ordered CsSnBr1.5ClI0.5 (No. 38) by DFT (r2SCAN) (remark: doubtful: the cell and its end members may not have kept one structure) -> energy of mixing from Cs2Sn2Cl5I and Cs2Sn2Br5I in the Amm2 structure 3.702 meV/atom